At the DFT-HSE06 level, Cs3TeO4F (I4/mcm, No. 140) shows a theoretical minimum direct band gap of 5.065 eV.

At the AM05 level, the uranium manganese germanide UMn2Ge2 (I4/mmm, No. 139) (under biaxial strain of +3.6% in the (001) plane) shows a mean density of states in a window of roughly ±0.2 eV centred on EF of 2.180 states/eV per atom, an electron spin polarization in an energy window around EF of 45.96 % and a largest local spin magnetic moment μ_spin of 1.743 μ_B.

According to PET-OMat-S (machine-learned potential), the calcium mercury arsenide Ca3Hg2As4 (C2/m, No. 12) (in the unit cell of Ca3Zn2As4) has a bulk elastic modulus of 61 GPa.

At the vdW-DF3-opt1 level, the Mo-Cu compound MoCu (R-3m, No. 166) shows a volume of 13.7 A^3/atom.